Computed values

According to HSE06 on r2SCAN geometries, an O atom (bonded to 2 In and 2 Zn; 3.88 Å from the defect) at interstitial H (charge -1; as a hydroxyl; nearest metals Zn at 2.7 Å, In at 2.7 Å, Ga at 3.0 Å, Ga at 3.1 Å and In at 3.2 Å) in low-density a-InGaZnO₄ (ρ = 5.24 g/cm³) (remark: such values missed their lab check; a learned potential made the glass; metals trap two of the electrons, and in HSE06 such forms are almost never as stable as charge +1; includes a lasting rearrangement of the glass) has a nuclear quadrupole coupling constant C_Q of ¹⁷O of -3.59 MHz.
At the DFT (r2SCAN) level, an O atom (bonded to 4 In at 2.10 to 2.32 Å) in amorphous In-Ga-Zn oxide (In:Ga:Zn = 4:2:3) (defect-free, quenched sample 1) (remark: such values missed their lab check; a learned potential made the glass; the sign means little, as η is near 1) shows a nuclear quadrupole coupling constant C_Q of ¹⁷O of -1.95 MHz and a η_Q of 0.92.
At the DFT (r2SCAN) level, an O atom (bonded to 3 In and 1 Ga; 2.54 Å from the defect) at an O vacancy holding one H (charge -1; as H on metal; the missing O was bonded to 3 In and 1 Ga; nearest metals Ga at 1.6 Å, In at 2.3 Å, In at 2.6 Å, In at 3.0 Å and In at 3.6 Å) in amorphous In-Ga oxide (In:Ga = 3:1) (remark: such values missed their lab check; a learned potential made the glass; it may ionize in a larger cell; metals trap two of the electrons, and in HSE06 such forms are almost never as stable as charge +1) shows a nuclear quadrupole coupling constant C_Q of ¹⁷O of -2.46 MHz and a η_Q of 0.31.
At the LAK on r2SCAN geometries level, an O atom (bonded to 1 In and 2 Ga; 2.90 Å from the defect) at an O vacancy (charge 0; the missing O was bonded to 1 In and 2 Ga; nearest metals Ga at 1.5 Å, Ga at 1.6 Å, In at 2.3 Å, In at 3.5 Å and Ga at 3.6 Å) in a-In-Ga-O (cation ratio In:Ga = 1:1) (remark: such values missed their lab check; a learned potential made the glass; includes a lasting rearrangement of the glass) shows a nuclear quadrupole coupling constant C_Q of ¹⁷O of 4.45 MHz.